Relaxed structures from a DFT study of atomic I adsorbed on Ir(111) precovered with 1.9 (EtCp) per nm²

They can include metastable forms and reference structures, such as a clean host or a free molecule. Learned potentials proposed many of the starting structures, and made any amorphous part.

A slab (C21H27IIr150), relaxed in rev-vdW-DF2 with the first 100 atoms held:
199
Lattice="13.643 0 0 -6.8215 11.8152 0 0 0 30" pbc="T T F"
Ir 1.364 0.788 6
Ir 4.093 0.788 6
Ir 6.821 0.788 6
Ir 9.55 0.788 6
Ir 12.279 0.788 6
Ir 0 3.151 6
Ir 2.729 3.151 6
Ir 5.457 3.151 6
Ir 8.186 3.151 6
Ir 10.914 3.151 6
Ir -1.364 5.514 6
Ir 1.364 5.514 6
Ir 4.093 5.514 6
Ir 6.822 5.514 6
Ir 9.55 5.514 6
Ir -2.729 7.877 6
Ir 0 7.877 6
Ir 2.729 7.877 6
Ir 5.457 7.877 6
Ir 8.186 7.877 6
Ir -4.093 10.24 6
Ir -1.364 10.24 6
Ir 1.364 10.24 6
Ir 4.093 10.24 6
Ir 6.822 10.24 6
Ir 0 0 8.228
Ir 2.729 0 8.228
Ir 5.457 0 8.228
Ir 8.186 0 8.228
Ir 10.914 0 8.228
Ir -1.364 2.363 8.228
Ir 1.364 2.363 8.228
Ir 4.093 2.363 8.228
Ir 6.822 2.363 8.228
Ir 9.55 2.363 8.228
Ir -2.729 4.726 8.228
Ir 0 4.726 8.228
Ir 2.729 4.726 8.228
Ir 5.457 4.726 8.228
Ir 8.186 4.726 8.228
Ir -4.093 7.089 8.228
Ir -1.364 7.089 8.228
Ir 1.364 7.089 8.228
Ir 4.093 7.089 8.228
Ir 6.821 7.089 8.228
Ir -5.457 9.452 8.228
Ir -2.729 9.452 8.228
Ir 0 9.452 8.228
Ir 2.729 9.452 8.228
Ir 5.457 9.452 8.228
Ir 0 1.575 10.456
Ir 2.729 1.575 10.456
Ir 5.457 1.575 10.456
Ir 8.186 1.575 10.456
Ir 10.914 1.575 10.456
Ir -1.364 3.938 10.456
Ir 1.364 3.938 10.456
Ir 4.093 3.938 10.456
Ir 6.822 3.938 10.456
Ir 9.55 3.938 10.456
Ir -2.729 6.301 10.456
Ir 0 6.301 10.456
Ir 2.729 6.301 10.456
Ir 5.457 6.301 10.456
Ir 8.186 6.301 10.456
Ir -4.093 8.665 10.456
Ir -1.364 8.665 10.456
Ir 1.364 8.665 10.456
Ir 4.093 8.665 10.456
Ir 6.821 8.665 10.456
Ir -5.457 11.027 10.456
Ir -2.729 11.027 10.456
Ir 0 11.027 10.456
Ir 2.729 11.027 10.456
Ir 5.457 11.027 10.456
Ir 1.364 0.788 12.684
Ir 4.093 0.788 12.684
Ir 6.821 0.788 12.684
Ir 9.55 0.788 12.684
Ir 12.279 0.788 12.684
Ir 0 3.151 12.684
Ir 2.729 3.151 12.684
Ir 5.457 3.151 12.684
Ir 8.186 3.151 12.684
Ir 10.914 3.151 12.684
Ir -1.364 5.514 12.684
Ir 1.364 5.514 12.684
Ir 4.093 5.514 12.684
Ir 6.822 5.514 12.684
Ir 9.55 5.514 12.684
Ir -2.729 7.877 12.684
Ir 0 7.877 12.684
Ir 2.729 7.877 12.684
Ir 5.457 7.877 12.684
Ir 8.186 7.877 12.684
Ir -4.093 10.24 12.684
Ir -1.364 10.24 12.684
Ir 1.364 10.24 12.684
Ir 4.093 10.24 12.684
Ir 6.822 10.24 12.684
Ir -0.002 0.015 14.904
Ir 2.735 0.015 14.912
Ir 5.451 -0.001 14.9
Ir 8.203 -0.001 14.907
Ir -1.353 2.349 14.909
Ir 1.363 2.362 14.912
Ir 4.08 2.355 14.908
Ir 6.826 2.374 14.899
Ir 9.557 2.38 14.91
Ir 0.007 4.718 14.896
Ir 2.723 4.723 14.904
Ir 5.464 4.722 14.904
Ir 8.189 4.724 14.914
Ir 10.902 4.717 14.9
Ir -1.361 7.096 14.902
Ir 1.375 7.092 14.892
Ir 4.1 7.104 14.913
Ir 6.834 7.079 14.906
Ir 9.537 7.084 14.911
Ir -5.453 9.445 14.903
Ir 0.005 9.445 14.909
Ir 5.438 9.444 14.909
Ir -2.729 9.453 14.89
Ir 2.737 9.454 14.908
Ir 4.081 11.804 14.904
Ir -1.379 3.946 17.043
Ir -2.692 6.293 17.035
Ir -5.481 11.002 17.036
Ir 5.468 11.038 17.046
Ir -0.005 11.061 17.04
Ir 5.463 1.575 17.066
Ir 8.187 1.56 17.052
Ir 10.915 1.577 17.066
Ir 4.11 3.953 17.052
Ir -0.002 6.298 17.061
Ir 2.74 6.281 17.057
Ir 5.443 6.307 17.054
Ir -1.347 8.642 17.107
Ir -4.124 8.675 17.101
Ir 1.355 8.65 17.122
Ir 6.827 8.67 17.06
Ir -2.711 11.052 17.096
Ir 6.79 3.914 17.177
Ir 1.362 3.983 17.171
Ir -0.025 1.583 17.28
Ir 2.746 1.583 17.269
Ir 9.56 3.917 17.282
Ir 8.172 6.318 17.273
Ir 4.112 8.647 17.316
Ir 2.725 11.047 17.28
C 2.547 2.481 19.25
C 1.365 3.414 19.23
C 7.301 4.189 19.235
C 1.792 8.936 19.182
C 0.621 1.115 19.316
C 2.109 1.113 19.307
C 0.181 2.484 19.273
C 8.707 3.646 19.275
C 9.658 4.725 19.314
C 7.499 5.682 19.255
C 8.899 6.005 19.309
C 3.166 8.361 19.288
C 1.994 10.417 19.265
C 3.402 10.707 19.325
I -2.65 9.448 19.392
C 4.153 9.409 19.373
H 5.721 1.753 19.508
H 0.084 6.018 19.497
H 2.686 0.301 19.75
H 8.914 2.656 19.686
H -0.777 2.812 19.682
H 3.5 2.821 19.661
H 6.718 6.323 19.669
H 3.333 7.36 19.695
H 1.217 11.077 19.655
H 0.052 0.301 19.768
H 10.655 4.657 19.75
H 9.304 6.915 19.753
H 1.001 8.494 19.8
H 6.167 10.016 19.825
H 3.818 11.611 19.776
H 5.862 8.295 20.013
H 5.352 4.181 20.12
H 2.362 5.1 20.089
C 5.419 9.289 20.186
C 6.328 3.696 20.305
C 1.45 4.51 20.292
C 6.146 2.189 20.435
C 0.253 5.442 20.43
H 7.099 1.67 20.622
H -0.678 4.894 20.645
H 0.414 6.162 21.247
H 5.465 1.948 21.266
H 1.619 4.005 21.267
H 6.689 4.092 21.278
C 5.152 9.496 21.683
H 4.738 10.496 21.884
H 4.433 8.753 22.062
H 6.083 9.395 22.26

A slab (C21H27IIr150), relaxed in rev-vdW-DF2 with the first 100 atoms held:
199
Lattice="13.643 0 0 -6.8215 11.8152 0 0 0 30" pbc="T T F"
Ir 1.364 0.788 6
Ir 4.093 0.788 6
Ir 6.821 0.788 6
Ir 9.55 0.788 6
Ir 12.279 0.788 6
Ir 0 3.151 6
Ir 2.729 3.151 6
Ir 5.457 3.151 6
Ir 8.186 3.151 6
Ir 10.914 3.151 6
Ir -1.364 5.514 6
Ir 1.364 5.514 6
Ir 4.093 5.514 6
Ir 6.822 5.514 6
Ir 9.55 5.514 6
Ir -2.729 7.877 6
Ir 0 7.877 6
Ir 2.729 7.877 6
Ir 5.457 7.877 6
Ir 8.186 7.877 6
Ir -4.093 10.24 6
Ir -1.364 10.24 6
Ir 1.364 10.24 6
Ir 4.093 10.24 6
Ir 6.822 10.24 6
Ir 0 0 8.228
Ir 2.729 0 8.228
Ir 5.457 0 8.228
Ir 8.186 0 8.228
Ir 10.914 0 8.228
Ir -1.364 2.363 8.228
Ir 1.364 2.363 8.228
Ir 4.093 2.363 8.228
Ir 6.822 2.363 8.228
Ir 9.55 2.363 8.228
Ir -2.729 4.726 8.228
Ir 0 4.726 8.228
Ir 2.729 4.726 8.228
Ir 5.457 4.726 8.228
Ir 8.186 4.726 8.228
Ir -4.093 7.089 8.228
Ir -1.364 7.089 8.228
Ir 1.364 7.089 8.228
Ir 4.093 7.089 8.228
Ir 6.821 7.089 8.228
Ir -5.457 9.452 8.228
Ir -2.729 9.452 8.228
Ir 0 9.452 8.228
Ir 2.729 9.452 8.228
Ir 5.457 9.452 8.228
Ir 0 1.575 10.456
Ir 2.729 1.575 10.456
Ir 5.457 1.575 10.456
Ir 8.186 1.575 10.456
Ir 10.914 1.575 10.456
Ir -1.364 3.938 10.456
Ir 1.364 3.938 10.456
Ir 4.093 3.938 10.456
Ir 6.822 3.938 10.456
Ir 9.55 3.938 10.456
Ir -2.729 6.301 10.456
Ir 0 6.301 10.456
Ir 2.729 6.301 10.456
Ir 5.457 6.301 10.456
Ir 8.186 6.301 10.456
Ir -4.093 8.665 10.456
Ir -1.364 8.665 10.456
Ir 1.364 8.665 10.456
Ir 4.093 8.665 10.456
Ir 6.821 8.665 10.456
Ir -5.457 11.027 10.456
Ir -2.729 11.027 10.456
Ir 0 11.027 10.456
Ir 2.729 11.027 10.456
Ir 5.457 11.027 10.456
Ir 1.364 0.788 12.684
Ir 4.093 0.788 12.684
Ir 6.821 0.788 12.684
Ir 9.55 0.788 12.684
Ir 12.279 0.788 12.684
Ir 0 3.151 12.684
Ir 2.729 3.151 12.684
Ir 5.457 3.151 12.684
Ir 8.186 3.151 12.684
Ir 10.914 3.151 12.684
Ir -1.364 5.514 12.684
Ir 1.364 5.514 12.684
Ir 4.093 5.514 12.684
Ir 6.822 5.514 12.684
Ir 9.55 5.514 12.684
Ir -2.729 7.877 12.684
Ir 0 7.877 12.684
Ir 2.729 7.877 12.684
Ir 5.457 7.877 12.684
Ir 8.186 7.877 12.684
Ir -4.093 10.24 12.684
Ir -1.364 10.24 12.684
Ir 1.364 10.24 12.684
Ir 4.093 10.24 12.684
Ir 6.822 10.24 12.684
Ir -0.004 0.01 14.899
Ir 10.912 0.017 14.909
Ir 1.356 2.36 14.904
Ir 4.097 2.361 14.902
Ir 6.815 2.356 14.898
Ir 9.562 2.352 14.903
Ir 12.278 2.361 14.913
Ir -2.713 4.722 14.911
Ir -0.009 4.717 14.907
Ir 2.726 4.737 14.905
Ir 5.452 4.739 14.898
Ir 8.184 4.731 14.902
Ir -4.093 7.09 14.892
Ir -1.368 7.082 14.903
Ir 1.381 7.074 14.914
Ir 4.09 7.086 14.914
Ir 6.813 7.072 14.919
Ir 2.733 9.445 14.897
Ir 5.448 9.447 14.898
Ir -5.45 9.451 14.901
Ir -2.732 9.464 14.914
Ir 0.002 9.468 14.901
Ir -4.081 11.805 14.905
Ir -1.362 11.812 14.908
Ir 1.355 11.802 14.911
Ir 2.714 1.593 17.049
Ir 8.198 1.585 17.049
Ir 4.087 3.913 17.043
Ir 9.519 3.928 17.035
Ir -1.344 8.639 17.038
Ir 1.351 8.67 17.047
Ir 6.826 8.7 17.044
Ir 1.377 3.939 17.053
Ir 6.832 3.93 17.063
Ir -2.7 6.309 17.097
Ir -0.004 6.314 17.072
Ir 8.175 6.271 17.102
Ir -4.111 8.687 17.102
Ir -5.47 11.025 17.064
Ir 2.73 11.019 17.066
Ir 5.46 11.004 17.054
Ir 0.035 1.557 17.174
Ir 5.462 1.612 17.156
Ir 4.088 8.696 17.17
Ir 10.907 1.553 17.282
Ir -1.356 3.957 17.267
Ir 2.701 6.301 17.289
Ir 5.471 6.299 17.254
Ir -2.749 11.034 17.268
Ir 0.023 11.026 17.27
C 5.482 1.044 19.211
C -0.455 1.863 19.233
C -0.683 3.352 19.249
C 5.287 7.192 19.24
C 4.095 8.111 19.231
C 4.287 0.133 19.255
C 6.655 0.102 19.258
C 11.795 1.291 19.277
C 10.82 2.349 19.317
C -2.09 3.644 19.304
C 3.377 5.804 19.316
C 4.865 5.82 19.299
C 2.919 7.169 19.282
C -2.115 10.575 19.308
C -0.626 10.554 19.308
I 9.48 7.105 19.398
H 2.758 10.66 19.519
H -5.724 11.249 19.524
H 6.242 7.543 19.641
H 11.611 0.297 19.685
H 7.612 0.428 19.671
H 3.337 0.486 19.66
H 0.08 4.016 19.664
H -2.511 4.548 19.744
H 5.457 5.016 19.734
H 1.961 7.484 19.699
H -0.068 9.729 19.75
H 9.828 2.259 19.763
H 2.817 4.978 19.757
H -2.7 9.771 19.755
H 4.603 2.825 20.014
H 6.372 2.828 20.007
H 1.511 1.893 20.069
H 5.078 9.802 20.081
C 5.489 2.195 20.207
C 0.545 1.404 20.294
C 4.179 9.2 20.298
C 2.968 10.11 20.459
C -6.076 11.719 20.465
H 2.059 9.543 20.716
H 6.636 11.208 20.751
H -5.33 11.512 21.248
H 0.206 1.825 21.264
H 4.372 8.696 21.267
H 3.137 10.847 21.26
C 5.492 1.72 21.666
H 4.605 1.107 21.889
H 6.382 1.111 21.888
H 5.491 2.577 22.357

A slab (C21H27IIr150), relaxed in rev-vdW-DF2 with the first 100 atoms held:
199
Lattice="13.643 0 0 -6.8215 11.8152 0 0 0 30" pbc="T T F"
Ir 1.364 0.788 6
Ir 4.093 0.788 6
Ir 6.821 0.788 6
Ir 9.55 0.788 6
Ir 12.279 0.788 6
Ir 0 3.151 6
Ir 2.729 3.151 6
Ir 5.457 3.151 6
Ir 8.186 3.151 6
Ir 10.914 3.151 6
Ir -1.364 5.514 6
Ir 1.364 5.514 6
Ir 4.093 5.514 6
Ir 6.822 5.514 6
Ir 9.55 5.514 6
Ir -2.729 7.877 6
Ir 0 7.877 6
Ir 2.729 7.877 6
Ir 5.457 7.877 6
Ir 8.186 7.877 6
Ir -4.093 10.24 6
Ir -1.364 10.24 6
Ir 1.364 10.24 6
Ir 4.093 10.24 6
Ir 6.822 10.24 6
Ir 0 0 8.228
Ir 2.729 0 8.228
Ir 5.457 0 8.228
Ir 8.186 0 8.228
Ir 10.914 0 8.228
Ir -1.364 2.363 8.228
Ir 1.364 2.363 8.228
Ir 4.093 2.363 8.228
Ir 6.822 2.363 8.228
Ir 9.55 2.363 8.228
Ir -2.729 4.726 8.228
Ir 0 4.726 8.228
Ir 2.729 4.726 8.228
Ir 5.457 4.726 8.228
Ir 8.186 4.726 8.228
Ir -4.093 7.089 8.228
Ir -1.364 7.089 8.228
Ir 1.364 7.089 8.228
Ir 4.093 7.089 8.228
Ir 6.821 7.089 8.228
Ir -5.457 9.452 8.228
Ir -2.729 9.452 8.228
Ir 0 9.452 8.228
Ir 2.729 9.452 8.228
Ir 5.457 9.452 8.228
Ir 0 1.575 10.456
Ir 2.729 1.575 10.456
Ir 5.457 1.575 10.456
Ir 8.186 1.575 10.456
Ir 10.914 1.575 10.456
Ir -1.364 3.938 10.456
Ir 1.364 3.938 10.456
Ir 4.093 3.938 10.456
Ir 6.822 3.938 10.456
Ir 9.55 3.938 10.456
Ir -2.729 6.301 10.456
Ir 0 6.301 10.456
Ir 2.729 6.301 10.456
Ir 5.457 6.301 10.456
Ir 8.186 6.301 10.456
Ir -4.093 8.665 10.456
Ir -1.364 8.665 10.456
Ir 1.364 8.665 10.456
Ir 4.093 8.665 10.456
Ir 6.821 8.665 10.456
Ir -5.457 11.027 10.456
Ir -2.729 11.027 10.456
Ir 0 11.027 10.456
Ir 2.729 11.027 10.456
Ir 5.457 11.027 10.456
Ir 1.364 0.788 12.684
Ir 4.093 0.788 12.684
Ir 6.821 0.788 12.684
Ir 9.55 0.788 12.684
Ir 12.279 0.788 12.684
Ir 0 3.151 12.684
Ir 2.729 3.151 12.684
Ir 5.457 3.151 12.684
Ir 8.186 3.151 12.684
Ir 10.914 3.151 12.684
Ir -1.364 5.514 12.684
Ir 1.364 5.514 12.684
Ir 4.093 5.514 12.684
Ir 6.822 5.514 12.684
Ir 9.55 5.514 12.684
Ir -2.729 7.877 12.684
Ir 0 7.877 12.684
Ir 2.729 7.877 12.684
Ir 5.457 7.877 12.684
Ir 8.186 7.877 12.684
Ir -4.093 10.24 12.684
Ir -1.364 10.24 12.684
Ir 1.364 10.24 12.684
Ir 4.093 10.24 12.684
Ir 6.822 10.24 12.684
Ir 2.723 0.004 14.91
Ir 8.184 0.013 14.903
Ir 10.911 0.017 14.904
Ir 6.829 2.349 14.91
Ir 12.265 2.346 14.921
Ir 1.376 2.359 14.908
Ir 4.07 2.356 14.916
Ir 9.55 2.358 14.911
Ir -0.005 4.738 14.913
Ir 2.722 4.73 14.894
Ir 5.455 4.742 14.917
Ir 8.194 4.717 14.895
Ir 10.915 4.717 14.892
Ir -4.09 7.089 14.885
Ir -1.347 7.079 14.907
Ir 1.355 7.091 14.909
Ir 4.082 7.086 14.908
Ir 6.818 7.091 14.894
Ir 0.013 9.444 14.903
Ir 2.72 9.445 14.943
Ir -2.728 9.462 14.899
Ir 5.458 9.454 14.897
Ir 8.172 9.463 14.926
Ir -6.81 11.813 14.897
Ir -1.371 11.812 14.894
Ir -0.008 1.583 17.046
Ir -1.357 3.945 17.05
Ir 6.803 3.949 17.046
Ir -4.081 8.622 17.046
Ir -1.395 8.68 17.045
Ir 5.467 1.578 17.051
Ir 1.365 3.927 17.052
Ir 4.089 3.948 17.071
Ir 5.46 6.25 17.109
Ir -2.752 6.302 17.06
Ir 2.722 6.292 17.136
Ir 8.213 6.289 17.065
Ir 4.085 8.705 17.067
Ir 6.849 8.677 17.092
Ir -0.02 11.034 17.058
Ir 2.729 11.025 17.055
Ir 5.455 11.043 17.052
Ir 9.557 3.961 17.153
Ir -2.703 11.024 17.157
Ir 2.74 1.61 17.331
Ir 8.15 1.576 17.27
Ir 10.939 1.579 17.317
Ir -0.036 6.282 17.295
Ir 1.357 8.69 17.288
Ir -5.465 11.017 17.255
C 9.549 3.365 19.2
C 2.229 6.594 19.189
C -3.241 11.303 19.197
C 8.736 1.109 19.312
C 10.223 1.071 19.331
C 1.952 1.236 19.344
C 10.721 2.425 19.333
C 8.337 2.491 19.264
C 0.863 5.996 19.277
C 1.998 8.073 19.282
C 0.586 8.335 19.318
C -4.609 10.704 19.253
C -5.593 11.75 19.307
C 3.371 0.975 19.353
C -0.144 7.028 19.353
I 5.71 7.796 19.397
H 3.954 3.796 19.513
H 5.37 1.691 19.624
H -4.779 9.693 19.629
H 7.389 2.867 19.654
H -1.275 3.765 19.652
H 0.715 4.991 19.681
H 2.745 8.744 19.705
H -6.59 11.632 19.737
H 10.765 0.234 19.778
H 8.137 0.309 19.751
H 1.501 2.122 19.794
H 9.547 4.26 19.835
H 3.011 6.16 19.827
H 0.144 9.232 19.758
H -2.476 10.853 19.845
H -1.921 5.955 19.909
H -2.119 7.704 19.858
H -0.912 2.068 19.968
C 4.392 1.758 20.145
C 11.954 2.839 20.097
C -1.419 6.904 20.156
C 4.062 3.212 20.449
H 3.124 3.308 21.018
H 4.867 3.679 21.036
H 4.527 1.207 21.098
C 11.659 3.057 21.587
H 10.923 3.861 21.739
C -1.135 6.979 21.663
H -0.652 7.932 21.932
H 11.257 2.141 22.047
H -0.468 6.164 21.981
H -1.067 3.336 22.127
H -2.069 6.9 22.239

A slab (C21H27Ir150), relaxed in rev-vdW-DF2 with the first 100 atoms held:
198
Lattice="13.643 0 0 -6.8215 11.8152 0 0 0 30" pbc="T T F"
Ir 1.364 0.788 6
Ir 4.093 0.788 6
Ir 6.821 0.788 6
Ir 9.55 0.788 6
Ir 12.279 0.788 6
Ir 0 3.151 6
Ir 2.729 3.151 6
Ir 5.457 3.151 6
Ir 8.186 3.151 6
Ir 10.914 3.151 6
Ir -1.364 5.514 6
Ir 1.364 5.514 6
Ir 4.093 5.514 6
Ir 6.822 5.514 6
Ir 9.55 5.514 6
Ir -2.729 7.877 6
Ir 0 7.877 6
Ir 2.729 7.877 6
Ir 5.457 7.877 6
Ir 8.186 7.877 6
Ir -4.093 10.24 6
Ir -1.364 10.24 6
Ir 1.364 10.24 6
Ir 4.093 10.24 6
Ir 6.822 10.24 6
Ir 0 0 8.228
Ir 2.729 0 8.228
Ir 5.457 0 8.228
Ir 8.186 0 8.228
Ir 10.914 0 8.228
Ir -1.364 2.363 8.228
Ir 1.364 2.363 8.228
Ir 4.093 2.363 8.228
Ir 6.822 2.363 8.228
Ir 9.55 2.363 8.228
Ir -2.729 4.726 8.228
Ir 0 4.726 8.228
Ir 2.729 4.726 8.228
Ir 5.457 4.726 8.228
Ir 8.186 4.726 8.228
Ir -4.093 7.089 8.228
Ir -1.364 7.089 8.228
Ir 1.364 7.089 8.228
Ir 4.093 7.089 8.228
Ir 6.821 7.089 8.228
Ir -5.457 9.452 8.228
Ir -2.729 9.452 8.228
Ir 0 9.452 8.228
Ir 2.729 9.452 8.228
Ir 5.457 9.452 8.228
Ir 0 1.575 10.456
Ir 2.729 1.575 10.456
Ir 5.457 1.575 10.456
Ir 8.186 1.575 10.456
Ir 10.914 1.575 10.456
Ir -1.364 3.938 10.456
Ir 1.364 3.938 10.456
Ir 4.093 3.938 10.456
Ir 6.822 3.938 10.456
Ir 9.55 3.938 10.456
Ir -2.729 6.301 10.456
Ir 0 6.301 10.456
Ir 2.729 6.301 10.456
Ir 5.457 6.301 10.456
Ir 8.186 6.301 10.456
Ir -4.093 8.665 10.456
Ir -1.364 8.665 10.456
Ir 1.364 8.665 10.456
Ir 4.093 8.665 10.456
Ir 6.821 8.665 10.456
Ir -5.457 11.027 10.456
Ir -2.729 11.027 10.456
Ir 0 11.027 10.456
Ir 2.729 11.027 10.456
Ir 5.457 11.027 10.456
Ir 1.364 0.788 12.684
Ir 4.093 0.788 12.684
Ir 6.821 0.788 12.684
Ir 9.55 0.788 12.684
Ir 12.279 0.788 12.684
Ir 0 3.151 12.684
Ir 2.729 3.151 12.684
Ir 5.457 3.151 12.684
Ir 8.186 3.151 12.684
Ir 10.914 3.151 12.684
Ir -1.364 5.514 12.684
Ir 1.364 5.514 12.684
Ir 4.093 5.514 12.684
Ir 6.822 5.514 12.684
Ir 9.55 5.514 12.684
Ir -2.729 7.877 12.684
Ir 0 7.877 12.684
Ir 2.729 7.877 12.684
Ir 5.457 7.877 12.684
Ir 8.186 7.877 12.684
Ir -4.093 10.24 12.684
Ir -1.364 10.24 12.684
Ir 1.364 10.24 12.684
Ir 4.093 10.24 12.684
Ir 6.822 10.24 12.684
Ir -0.004 0.01 14.903
Ir 10.912 0.016 14.915
Ir 1.355 2.36 14.905
Ir 4.097 2.361 14.904
Ir 6.815 2.355 14.903
Ir 9.562 2.353 14.91
Ir 12.277 2.361 14.916
Ir -2.715 4.713 14.9
Ir -0.009 4.718 14.908
Ir 2.726 4.737 14.906
Ir 5.451 4.737 14.9
Ir 8.183 4.722 14.893
Ir -4.092 7.089 14.892
Ir -1.361 7.089 14.895
Ir 1.38 7.074 14.917
Ir 4.091 7.086 14.917
Ir 6.805 7.078 14.909
Ir 2.732 9.446 14.901
Ir 5.447 9.447 14.905
Ir -5.459 9.455 14.892
Ir -2.725 9.468 14.902
Ir 0.001 9.467 14.908
Ir -4.083 11.805 14.907
Ir -1.363 11.811 14.911
Ir 1.356 11.803 14.915
Ir 4.088 3.912 17.045
Ir 9.518 3.961 17.044
Ir -1.373 8.626 17.046
Ir 2.711 1.591 17.051
Ir 8.195 1.588 17.054
Ir 1.375 3.942 17.054
Ir 6.841 3.94 17.066
Ir -2.734 6.323 17.069
Ir -0.018 6.316 17.073
Ir 8.205 6.295 17.073
Ir -4.112 8.648 17.073
Ir 1.349 8.668 17.051
Ir 6.853 8.682 17.056
Ir -5.466 11.012 17.067
Ir 2.729 11.019 17.069
Ir 5.464 11.004 17.061
Ir 0.031 1.56 17.179
Ir 5.459 1.607 17.16
Ir 4.092 8.695 17.17
Ir 10.905 1.556 17.279
Ir -1.362 3.969 17.258
Ir 2.705 6.301 17.282
Ir 5.49 6.301 17.258
Ir -2.758 11.02 17.259
Ir 0.02 11.022 17.27
C 5.456 1.02 19.215
C -0.469 1.89 19.237
C -0.704 3.38 19.247
C 5.293 7.19 19.244
C 4.101 8.11 19.232
C 4.266 0.1 19.252
C 6.634 0.085 19.263
C 11.783 1.314 19.28
C 10.804 2.368 19.31
C -2.112 3.667 19.296
C 3.381 5.804 19.311
C 4.87 5.819 19.299
C 2.925 7.168 19.279
C -2.127 10.544 19.301
C -0.637 10.535 19.304
H 2.764 10.663 19.521
H 6.248 7.539 19.645
H -5.754 11.272 19.558
H 11.601 0.321 19.691
H 3.314 0.445 19.657
H 7.589 0.415 19.681
H 0.055 4.047 19.662
H -2.544 4.572 19.723
H 2.821 4.977 19.75
H 5.459 5.012 19.735
H 1.966 7.482 19.695
H -2.706 9.729 19.736
H -0.075 9.71 19.742
H 9.81 2.276 19.75
H 4.567 2.798 20.013
H 6.336 2.803 20.024
H 1.497 1.922 20.076
H 5.081 9.802 20.086
C 5.452 2.168 20.213
C 0.528 1.441 20.304
C 4.181 9.199 20.299
C 2.969 10.108 20.459
C -6.101 11.756 20.491
H 2.059 9.541 20.71
H 6.607 11.257 20.787
H 0.189 1.875 21.268
H 4.372 8.693 21.269
H 3.135 10.841 21.265
H -5.358 11.555 21.278
C 5.441 1.691 21.672
H 4.549 1.083 21.887
H 6.326 1.077 21.899
H 5.439 2.547 22.363
